First-principles data

When 10H-ZnS (space group P63mc) is calculated with r2SCAN, the mean linear thermal expansion (1300 K) is 8.6 ppm/K. When γ-C2S is calculated with r2SCAN, the mean linear thermal expansion (100 K) is 2.8 ppm/K, the mean linear thermal expansion (200 K) is 6.4 ppm/K, the mean linear thermal expansion (300 K) is 8.0 ppm/K, the mean linear thermal expansion (400 K) is 8.8 ppm/K, the mean linear thermal expansion (500 K) is 9.3 ppm/K and the mean linear thermal expansion (700 K) is 9.7 ppm/K. In the lab, Ca2SiO4 (β, P21/c) shows a linear thermal expansion coefficient of 14.36 10⁻⁶/K (298 to 1273 K). When orthorhombic Sc2TeS2 (space group Immm) is calculated with r²SCAN+rVV10, the mean linear thermal expansion (1000 K) is 9.6 ppm/K and the mean linear thermal expansion (1300 K) is 9.6 ppm/K.